With PBEsol on HSE06 geometries, we obtain for Hf on Al's site next to Hf on Al's site in θ-Al2O3 (space group C2/m) (charge +1, spin 1/2, on the Al site with 6 O at a mean 1.93 Å and the Al site with 6 O at a mean 1.93 Å, about Cs symmetry, nucleus: Al with 6 O at 1.84 to 2.01 Å, 3.01 Å from the atom with the most spin, mean of 2 alike) an aluminum-27 nuclear quadrupole coupling eQV_zz/h of -1.70 MHz and a N↑ − N↓ in the atom's Voronoi cell of 0.003 electrons.